monoclinic Zr4CN3 (C2/m) was studied in MS2, where its electronic density of states near the Fermi level (within about 0.4 eV) equals 0.287 states/eV per atom. monoclinic Ta2HfNbV2C4 (Pm) (m/n superlattice, m = 1, n = 1) was studied in r²SCAN, where its electronic density of states near the Fermi level (within about 0.4 eV) equals 0.294 states/eV per atom. tetragonal NiCuAl2 (P4/mmm) was studied in PW91, where its electronic density of states near the Fermi level (within about 0.4 eV) equals 0.240 states/eV per atom. Within PBE, trigonal ZrWC (P3m1) is found to have an electronic density of states near the Fermi level (within about 0.4 eV) of 0.566 states/eV per atom. orthorhombic Nb2AsP (Imm2) was studied in LDA, where its electronic density of states near the Fermi level (within about 0.4 eV) equals 0.302 states/eV per atom. orthorhombic Fe2CoPt3Rh2 (Pmm2) was studied in PBEsol, where its electronic density of states near the Fermi level (within about 0.4 eV) equals 0.986 states/eV per atom, its spin polarization near the Fermi level equals -8.62 % and its maximum atom-resolved spin moment equals 3.150 Bohr magnetons. Within r2SCAN+D3(BJ), CdAg (P-6m2) (1 + 1 superlattice) is found to have an electronic density of states near the Fermi level (within about 0.4 eV) of 0.302 states/eV per atom. hexagonal ZrTi (P-6m2) (m/n superlattice, m = 1, n = 1) was studied in PBE, where its electronic density of states near the Fermi level (within about 0.4 eV) equals 1.276 states/eV per atom.